| Compound | Symmetry | Case | Method | Surface energy per unit area [J m⁻²] |
|---|---|---|---|---|
| TiO(SO4) | Pnma | (100) surface | r2SCAN | 0.48 |
| Ni2ZnSi2 | P-3m1 | (11-20) surface, no spin | r2SCAN | 1.32 |
| YKSiS₄ (0 1 1) | P2₁, No. 4 | - | r2SCAN | 0.28 |
| TiPb₉O₁₁ (1 1 0) | P4, No. 75 | - | r2SCAN+rVV10 | 0.65 |
| KGdMo₂O₈ (potassium gadolinium molybdate) | Pbcn, No. 60 | (0 2 1) slab | r2SCAN | 0.44 |
| Cd2InBi5 | Cm | (010) surface | RPBE | 0.15 |
| AuSr₂Sb (3 2 1) | Fm-3m, No. 225 | - | r2SCAN+rVV10 | 0.74 |
| Ba₃Sb₄ (1 1 1) | Fdd2, No. 43 | - | r2SCAN+rVV10 | 0.50 |
| CuHf₂Si₄ (0 1 0) | Cmcm, No. 63 | - | r2SCAN | 1.83 |
| FeNbO₄ (iron orthoniobate) | C2/m, No. 12 | (0 0 1) slab | r2SCAN | 0.66 |
| RhMg₃La (1 0 -1) | P2₁/m, No. 11 | - | r2SCAN | 0.80 |
| WFeLaCaO₆ (1 -1 2) | P1, No. 1 | - | r2SCAN+U+rVV10 | 1.36 |